First-principles data

* UPdAl in P-62m: SevenNet-0 (machine-learned potential) volume 20 Å3/atom
* Y2ScRu9 in R-3m: SevenNet-0 (machine-learned potential) Hill-averaged shear modulus GH 27.93 GPa, Young's modulus (Voigt–Reuss–Hill average) 80.17 GPa, C11 255.5 GPa, C12 188.7 GPa, C13 172.0 GPa, C33 283.6 GPa
* MoPd3Si2 in P4/mmm: DFT-r2SCAN ρ 9.193 g cm⁻³, average nearest-neighbor distance 2.594 Å, unit-cell parameter a 2.834 Å, unit-cell edge length c 10.60 Å, mean first-shell distance ⟨R⟩ for the Pd site 2.747 Å
* SrAg2GeS3Se in P2_1: DFT-r2SCAN electron band mass 0.25 mₑ
* Si2CN4 in Aea2, under uniaxial strain of +1% in the [010] direction: OFR2 calculated Eg^dir 4.496 eV
* Pb4SSe2Te in Cmmm: RS-DDH+SOC (remark: doubtful: the gap is so narrow that the bands may be crossed or inverted) calculated Eg 0.1 eV
* Ta2V3W in R-3m, ε_biax = +2% in the (11-20) plane: HISS+SOC calculated Eg 0.0 eV
* ZrMo2C2 in Immm: DFT-r2SCAN volume 13 Å3/atom
* Y3SiN in Cmcm: SG4 (remark: doubtful: it includes the strain energy of another functional's geometry) formation enthalpy -1.1 eV/atom
* Ru2AgNiAl4 in P4mm: TM volume 14 Å3/atom
* γ-MgH2 in Pbcn, +1.6% uniaxial strain along [010], other dimensions held: MACE-MPA-0 (machine-learned potential) E_strain 0.656 meV atom⁻¹, axial stress under uniaxial loading (tensile positive) 1.288 GPa
* LaZn2GaAl in Imm2: MACE-MPA-0 (machine-learned potential) Hill-averaged shear modulus GH 44.72 GPa, Young's modulus (Voigt–Reuss–Hill average) 110.8 GPa, Poisson's ratio νH in the Hill approximation 0.239, aggregate compressional wave velocity VP 4.640 km s⁻¹, vt (polycrystal) 2.719 km s⁻¹, θD^el 330.0 K
* Ruddlesden-Popper Ba2ZrO4 in I4/mmm, +1.5% [001]/[100] shear strain: DFT (LDA) E_strain 0.554 meV atom⁻¹, shear component of the stress tensor 0.731 GPa
* Ti2ZrO6 in P-3m1: DFT-HSE06 calculated Eg^dir 3.220 eV
* Ta3W3Ti2 in Immm, 16 GPa: DFT-r2SCAN unit-cell parameter a 3.165 Å, lattice parameter b 4.441 Å, unit-cell edge length c 17.92 Å, ρ 15.70 g cm⁻³, average nearest-neighbor distance 2.678 Å, shortest Ti nearest-neighbour distance 2.630 Å
* Cs2HI in P4/mbm, ε_biax = +0.5% in the (001) plane: DFT-PBEsol volume 41 Å3/atom